4H-SiC, substitutional Ge on the C site, on the 2b site with 4 Si neighbours at a mean 1.88 Å by r²SCAN (remark: this charge state isn't settled) => shortest Ge–Si bond length, q = +2 2.19 Å, off-center displacement of Ge (charge state +2) 0.04 Å